First-principles data

gas-phase oxidative-addition TS for RhCl(CO) + H₂ → RhH₂Cl(CO), triplet pathway by ωB97X-D3(BJ) -> H-H distance (breaking bond) 2.79 Å, H-H Mayer bond order (breaking bond) 0.00, Rh-H distance (shorter forming bond) 1.51 Å, Rh-H Mayer bond order (shorter forming bond) 0.93, Rh-H distance (longer forming bond) 1.68 Å, Rh-H Mayer bond order (longer forming bond) 0.80
gas-phase dissociation SnMe2Br2⁺ → SnMeBr2 + CH3⁺ by ωB97M-V//ωB97X-D3(BJ) (remark: not checked against measurements) -> dissociation energy at 0 K 3.19 eV
RuF adsorbed on Si-precovered Ru(0001) with 15.7 Si atoms per nm², surface cell area 1.02 nm² by r²SCAN+rVV10//rev-vdW-DF2 (remark: the same calculation in rev-vdW-DF2 missed its lab check on clean surfaces; the layer is metastable) -> formation energy (against Ru(s), HF(g) and H2(g)) -1.12 eV, change in adsorption energy from the clean surface (positive if weaker) -1.29 eV
Al + S system (two neutral atoms in free space), collision treated classically, repulsive wall only, lowest state found, as a function of relative translational energy by scalar-relativistic r²SCAN (remark: not checked against measurements) -> momentum-transfer cross section (at 100 eV) 2.86 Å², momentum-transfer cross section (at 300 eV) 1.51 Å², momentum-transfer cross section (at 1000 eV) 0.697 Å², momentum-transfer cross section (at 3000 eV) 0.280 Å²
gaseous CoCl2, name: cobalt dichloride by B2GP-PLYP-D3(BJ)//ωB97X-D3(BJ) (remark: not checked against measurements) -> vertical ionization energy 10.70 eV, adiabatic ionization energy 10.62 eV, vertical electron affinity 2.67 eV
amorphous oxide with a metal composition of In:Ga:Zn = 4:2:3, Zn atom (bonded to 5 O at 1.90 to 2.46 Å), quenched, defect-free, sample ID 5 by HSE06 on r²SCAN geometries (remark: such values missed their lab check; a learned potential made the glass) -> quadrupole coupling C_Q of ⁶⁷Zn -25.7 MHz
4H-SiC, complex of B incorporated on the C sublattice and O incorporated on the C sublattice (BC–OC), 4H polytype, charge 0, spin 1/2, on the hexagonal site of C and the quasi-cubic site of C, about Cs symmetry, nucleus: Si with 4 C at 1.86 to 1.90 Å, 3.09 Å from the atom with the most spin, mean of 2 alike by r²SCAN on HSE06 geometries -> net spin on the atom (in its Voronoi cell) 0.010 electrons
polar orthorhombic (Pca21) ZrO2 with La on 12.5% of the cation sites, Ti on 6.25% of the cation sites and compensating vacancies on 3.12% of the O sites, stress-free, one quasi-random Zr26La4Ti2O62 cell, single domain, axis 1 the long one and 3 along the polarization as counted from fluorite by hybrid DFT (HSE06) (remark: not checked against measurements; the polar phase is strongly distorted; functionals disagree widely) -> piezoelectric constant d33 6.4 pm/V, piezoelectric constant d33,f of a clamped film (along c) 4.75 pm/V
O at an interstitial site in amorphous In-Ga-Zn oxide (In:Ga:Zn = 2:3:1 at. ratio), charge 0, as a peroxide ion, with O bonded to Ga at 1.93 Å, In at 2.18 Å, In at 2.41 Å, and O bonded to Ga at 2.04 Å, Ga at 2.25 Å by DFT (r2SCAN) (remark: a learned potential made the glass) -> O-O bond length 1.479 Å, highest harmonic wavenumber of the defect's atoms, with the host held 883 cm-1, mean Bader charge of that O -0.72 e
TMA on the clean Ta(110) surface, molecularly adsorbed at 0.81 per nm² by rev-vdW-DF2 (remark: at best metastable, as a reacted form is lower in r2SCAN+rVV10) -> shortest bond from adsorbate Al to surface Ta 2.81 Å
zinc-blende SiGe, vacant Ge site (VGe), an ordered alloy, charge -3, spin 1/2, about C2v symmetry, nucleus: Ge with 4 Si at 2.40 to 2.47 Å, 2.47 Å from the atom with the most spin, mean of 4 alike by PBEsol on HSE06 geometries (remark: a lower, rearranged state exists; the state is in doubt; the isotropic part lacks core polarization) -> isotropic ⁷³Ge hyperfine coupling a -3.63 MHz, axial ⁷³Ge hyperfine coupling b (A∥ = a + 2b) -0.39 MHz
the gas-phase reaction Co(CH2CHCH2)(CO)3 → Co(CO)3 + CH2CHCH2 by rev-vdW-DF2//PBE0-D3(BJ) (remark: not checked against measurements) -> reaction enthalpy at 298 K 272.9 kJ/mol
wurtzite BeO (P63mc), F on O's site, in its lowest form at each charge by DD-r²SCAN (remark: not checked against measurements) -> lowest principal value of the elastic dipole (positive if it expands the crystal) (charge -1, Fermi level at the valence band top) 8.8 eV, middle principal value of the elastic dipole (positive if it expands the crystal) (charge -1, Fermi level at the valence band top) 9.7 eV, highest principal value of the elastic dipole (positive if it expands the crystal) (charge -1, Fermi level at the valence band top) 21.2 eV
tetragonal-phase HfO₂ with space group P42/nmc, epitaxially strained to the (011) plane of the polar phase at +2% biaxial strain, in its own lowest-energy orientation by DFT (PBEsol) (remark: not checked against measurements; the tetragonal cell is distorted, and is tetragonal only on average) -> shortest edge of the pseudocubic cell 5.031 Å, middle edge of the pseudocubic cell 5.031 Å, longest edge of the pseudocubic cell 5.333 Å
a-InGaZnO₄ (cooling rate 3 K/ps), H atom (of a hydroxyl; nearest O at 1.001 and 1.63 Å; its O has Ga at 1.84 Å (which has 4 O), Zn at 2.00 Å (5 O)) at interstitial H (charge -1; as a hydroxyl; nearest metals Ga at 2.2 Å, In at 2.5 Å, Zn at 2.6 Å, Ga at 2.7 Å and Ga at 2.8 Å) by LAK on r²SCAN geometries (remark: such values missed their lab check, which had only other elements; a learned potential made the glass; it may ionize in a larger cell; metals trap two of the electrons, and in HSE06 such forms are almost never as stable as charge +1; includes a lasting rearrangement of the glass) -> quadrupole coupling C_Q of ²H 0.183 MHz, field-gradient asymmetry η 0.16
a-Si₃N₄ surface bearing 4.3 NH₂ groups and 4.3 NH groups per nm², RuO4 adsorbed on a full inhibitor layer of hexafluoroacetylacetone (enol) (bound by Hhfac + NH2* → C5HO2F6* + NH3; 1.7 per nm²), less one molecule per cell,, 1.16 nm² surface unit cell, gas-phase pressure of 10 Pa by transition-state theory on rev-vdW-DF2//r²SCAN+rVV10 (remark: not checked against measurements; one patch of a glass that a learned potential made; the slab has a lower form; with estimated vibrations) -> log10 of the equilibrium fractional coverage by the intact molecule, ignoring reactions (250 °C) -6.1
decomposition of CH₃NH₂* to CH₂NH₂* and H* on the Sc/Si-terminated (010) surface of ScSi indexed with c < a < b by rev-vdW-DF2 (remark: not checked against measurements; the program warned about an electronic state) -> reaction energy (each species adsorbed separately) 0.08 eV
fourth intermediate in the aqueous cleavage of the Si-N bond of Si(NH2)3-NHSiF3 (a cluster model of silicon nitride) by acid hydrolysis with H3O⁺, 3 further explicit waters, etchant at 1 mol/L, associative path; at this point: adduct by ωB97M-V/SMD//B3LYP-D4 -> Si-N Wiberg bond order (bond to the leaving group) 0.61, intrinsic atomic orbital charge on the central Si 1.75 e, intrinsic atomic orbital charge on the leaving N -1.21 e
Al(CH₃CH(CH₂)CH₃)(Me-amd)* → Al(CH₃CH(CH₂)CH₃)* + Me-amd* on the Al/Rh-terminated RhAl(110) surface, Me-amd: N,N'-dimethylacetamidinate by optB88-vdW//rev-vdW-DF2 (remark: the same calculation in rev-vdW-DF2 missed its lab check; DFT didn't follow the whole path) -> activation barrier from the adsorbed reactant 0.55 eV
gaseous Ti(OH)3, name: trihydroxotitanium by binary-encounter-Bethe (BEB) theory on Hartree-Fock orbitals with an ωB97M-V threshold (remark: not checked against measurements; Hartree-Fock's electronic state may differ from DFT's) -> total electron-impact ionization cross section at 8 eV 0.0118 Å², total electron-impact ionization cross section at 10 eV 0.124 Å², total electron-impact ionization cross section at 12 eV 0.231 Å², total electron-impact ionization cross section at 15 eV 0.822 Å², total electron-impact ionization cross section at 20 eV 2.46 Å², total electron-impact ionization cross section at 30 eV 5.10 Å²
antipolar orthorhombic Pbca HfO₂ with a boron cation fraction of 6.25% and a compensating oxygen-vacancy concentration of 1.56% of O sites, fully relaxed, single Hf₃₀B₂O₆₃ SQS by DFT (LDA) (remark: not checked against measurements) -> calculated band gap (counting any defect levels) 3.72 eV
gas-phase reaction CH3CH2OH + cyclo[OSiH2OSiH2OSiH2OSiH2] → CH3CH2OSiH2OSiH2OSiH2OSiH2OH, second reactant: a molecular model of a siloxane ring of four Si; surface modeled: silica by ωB97X-D3(BJ) -> H-O distance (broken bond, in the product) 1.93 Å, H-O Mayer bond order (broken bond, in the product) 0.04, H-O distance (new bond in the product) 0.97 Å, H-O Mayer bond order (new bond in the product) 0.91, Si-O distance (new bond in the product) 1.65 Å, Si-O Mayer bond order (new bond in the product) 1.08
He + Ru system (two neutral atoms in free space), different orbitals for different spins, lowest state found by scalar-relativistic r²SCAN -> net number of unpaired spins (0.07 Å apart) 0.00, net number of unpaired spins (0.1 Å apart) 0.00, net number of unpaired spins (0.125 Å apart) 2, net number of unpaired spins (0.15 Å apart) 2, net number of unpaired spins (0.25 Å apart) 2, net number of unpaired spins (0.3 Å apart) 2
a 6-layer stack of MoSe2 in AbA BcB AbA BcB AbA BcB stacking, sites lettered from the bottom, anions in capitals by r²SCAN+rVV10 (remark: not checked against measurements) -> mean electrostatic potential at layer 5's atoms minus layer 4's (from the bottom) 45.9 mV, electron transfer upward from layer 4 to layer 5 -1.55 ×10¹² cm⁻², mean electrostatic potential at layer 6's atoms minus layer 5's (from the bottom) -54.2 mV, electron transfer upward from layer 5 to layer 6 1.58 ×10¹² cm⁻²